When Mg$_3$GeTe$_4$ [I-42m] is calculated with DFT (r2SCAN), the ΔE$_f$ is -0.71 eV atom⁻¹.
We ran DFT (LDA) on InSnBi [F-43m] and found that its ΔE$_f$ is 0.13 eV atom⁻¹.